SrAlH<sub>5</sub>(001) surface (space group Pbcm, orthorhombic) / r2SCAN meta-GGA / surface formation energy 0.48 J/m2
antifluorite Li<sub>2</sub>S(331) surface / r2SCAN+rVV10 / surface formation energy 0.62 J/m2